DFT results

## amorphous InGaZnO4 (cooled at 3 K/ps), Ga atom (bonded to 4 O at 1.83 to 1.89 Å), defect-free, quenched sample 5
HSE06 on r2SCAN geometries results
remark: such values missed their lab check; a learned potential made the glass
quadrupole coupling C_Q of ⁷¹Ga: -16.4 MHz